HfO2 [Pca21], C on O's site next to Ti on Hf's site, in its lowest form at each charge by r²SCAN (remark: not checked against measurements) -> lowest principal value of the elastic dipole (positive if it expands the crystal) (charge +2, Fermi level at the valence band top) -6.0 eV, middle principal value of the elastic dipole (positive if it expands the crystal) (charge +2, Fermi level at the valence band top) 0.8 eV, highest principal value of the elastic dipole (positive if it expands the crystal) (charge +2, Fermi level at the valence band top) 5.7 eV
CuAu-I ordered In$_{0.5}$Ga$_{0.5}$As, arsenic-on-indium antisite ($\mathrm{As_{In}}$), ordered alloy, ground-state structure in each charge state by r²SCAN (remark: not checked against measurements) -> lowest principal value of the elastic dipole (positive if it expands the crystal) (charge +1, Fermi level at the valence band top) -2.2 eV, middle principal value of the elastic dipole (positive if it expands the crystal) (charge +1, Fermi level at the valence band top) 0.4 eV, highest principal value of the elastic dipole (positive if it expands the crystal) (charge +1, Fermi level at the valence band top) 0.4 eV
wurtzite aluminium nitride [P6$_{3}$mc, No. 186], vacancy-yttrium pair ($\mathrm{Vac_{Al}}$–$\mathrm{Y_{Al}}$), most stable geometry for each charge state by r²SCAN (remark: not checked against measurements) -> lowest principal value of the elastic dipole (positive if it expands the crystal) (charge -2, Fermi level at the valence band top) -3.5 eV, middle principal value of the elastic dipole (positive if it expands the crystal) (charge -2, Fermi level at the valence band top) 29.9 eV, highest principal value of the elastic dipole (positive if it expands the crystal) (charge -2, Fermi level at the valence band top) 30.9 eV
C [Fd-3m], Al on C's site next to a vacancy of C, in its lowest form at each charge by HSE06 -> lowest principal value of the elastic dipole (positive if it expands the crystal) (charge -2, Fermi level at the valence band top) -12.2 eV, middle principal value of the elastic dipole (positive if it expands the crystal) (charge -2, Fermi level at the valence band top) 24.4 eV, highest principal value of the elastic dipole (positive if it expands the crystal) (charge -2, Fermi level at the valence band top) 31.5 eV
wurtzite gallium mononitride [P6$_{3}$mc, No. 186], magnesium dopant on a gallium site ($\mathrm{Mg_{Ga}}$), most stable geometry for each charge state by r²SCAN (remark: unreliable, as a carrier is only weakly bound; not checked against measurements) -> lowest principal value of the elastic dipole (positive if it expands the crystal) (charge 0) 2.7 eV, middle principal value of the elastic dipole (positive if it expands the crystal) (charge 0) 2.7 eV, highest principal value of the elastic dipole (positive if it expands the crystal) (charge 0) 4.5 eV
cubic yttrium(III) oxide [Ia$\bar{3}$, No. 206], nitrogen-fluorine pair ($\mathrm{N_{O}}$–$\mathrm{F_{O}}$), most stable geometry for each charge state by r²SCAN (remark: not checked against measurements) -> lowest principal value of the elastic dipole (positive if it expands the crystal) (charge 0) 2.2 eV, middle principal value of the elastic dipole (positive if it expands the crystal) (charge 0) 3.1 eV, highest principal value of the elastic dipole (positive if it expands the crystal) (charge 0) 5.3 eV
monoclinic zirconium oxide, vacancy-germanium pair ($\mathrm{Vac_{Zr}}$–$\mathrm{Ge_{Zr}}$), ground-state configuration along the migration path by r²SCAN (remark: a rival form or path lies close; not checked against measurements) -> lowest principal value of the elastic dipole (positive if it expands the crystal) (charge -4, Fermi level at the valence band top) 4.3 eV, middle principal value of the elastic dipole (positive if it expands the crystal) (charge -4, Fermi level at the valence band top) 10.1 eV, highest principal value of the elastic dipole (positive if it expands the crystal) (charge -4, Fermi level at the valence band top) 22.4 eV
alpha-titanium, substitutional tin dopant ($\mathrm{Sn_{Ti}}$) by GGA-PBEsol (remark: this method missed its lab check) -> lowest principal value of the elastic dipole (positive if it expands the crystal) 1.9 eV, middle principal value of the elastic dipole (positive if it expands the crystal) 1.9 eV, highest principal value of the elastic dipole (positive if it expands the crystal) 4.4 eV